Calculated properties

[GGA-PBEsol] Na3Li5O4 in P-43m: mean electron effective mass = 0.49 m_e
[GGA-PBE] hexagonal NaSnP in No. 186, (11-20) facet, 3.8 Å thick film: ionization energy = 3.78 eV
[LAK] La2Zr2O7 in Fd-3m: mean electron effective mass = 1.14 m_e
[DFT-LDA] hexagonal Ni4InSb in No. 187, (11-20) facet, 8.4 Å thick film: density of states within about 0.2 eV of the Fermi level = 0.700 states/eV per atom
[PBE+D3(BJ)] LaC2, thin film exposing the (001) face, thickness t ≈ 13 Å: work function = 3.92 eV
[r²SCAN] tetragonal WO3 in No. 113, neutral missing W atom (v(W)), in the tungsten-rich limit, using a cell of 32 atoms (remark: doubtful: it includes the strain energy of another functional's geometry): formation energy = 13.40 eV
[GGA-PBE] trigonal ordered SnSi1.5Ge0.5C2 in No. 156, (11-20) facet, 6.9 Å thick film: electron affinity = 4.37 eV
[DFT-LDA] monoclinic TiSnSe4 in No. 10, isolated sheet, layer count 2: work function = 6.01 eV
[GGA-PBEsol] monoclinic ordered Cs2Sb1.5As0.5P in No. 8 (remark: doubtful: it includes the strain energy of another functional's geometry): formation energy = -0.36 eV/atom
[rev-vdW-DF2] trigonal SnSTe in No. 156, isolated sheet, layer count 3 (remark: doubtful): work function = 5.06 eV
[MACE-MPA-0 (machine-learned potential)] Hf4S4Te3Se in Cm (remark: doubtful: it includes the strain energy of another functional's geometry): formation energy = -1.27 eV/atom
[GGA-PBEsol] monoclinic Mg2Be4P3N in No. 8: volume = 12.6 Å³/atom
[GGA-PBE] monoclinic TiNbGeSi3 in No. 5, (1 0 0) facet, 4.2 Å thick film (remark: doubtful: it includes the strain energy of another functional's geometry): surface energy = 1.50 J/m2
[BLYP] antifluorite K2PtCl6 in No. 225, (1 1 0) facet, 6.9 Å thick film (remark: doubtful: it includes the strain energy of another functional's geometry): surface energy = 0.10 J/m2
[r²SCAN] tetragonal LaScTa2O8 in No. 82: hole mass (harmonic mean over directions) = 1.773 m_e
[GGA-PBEsol] monoclinic CdHg4ZnSe6 in No. 8, (0 1 0) facet, 12.8 Å thick film: computed smallest direct gap = 0.506 eV